DFT results

clean AlN(10-10) surface, surface Al atom (bonded to 3 N; 2.8 Å below the adsorbate-free surface's top heavy atom) beside intact adsorbed BF3, adsorbed at a surface density of 1.08 × 10¹⁴ per cm² by r²SCAN+rVV10 (remark: at best metastable, as a reacted form is lower; a bond of the surface opens) => bond length d(Al-N) 1.82 Å